formula; case; functional; remark; initial-state O 1s binding-energy shift (relative to its element's mean in the defect-free film) [eV]; initial-state O 1s binding-energy shift (relative to the same atom without the defect) [eV]
amorphous InGaZnO4 generated with a cooling rate of 270 K/ps; "O atom (bonded to 1 In, 2 Ga and 1 Zn; to 1 In, 1 Ga and 1 Zn without the defect; 2.67 Å from the defect) at an O vacancy holding one H (charge +1; as H on metal; the missing O was bonded to 1 In and 2 Zn; nearest metals Zn at 1.8 Å, In at 2.2 Å, Zn at 2.3 Å, In at 2.8 Å and Ga at 3.1 Å)"; r²SCAN; "not checked against measurements; a learned potential made the glass; includes a lasting rearrangement of the glass; without the cell's charged background, about 0.2 eV higher per unit of positive charge; with the core hole its sign may differ"; 0.18; -0.04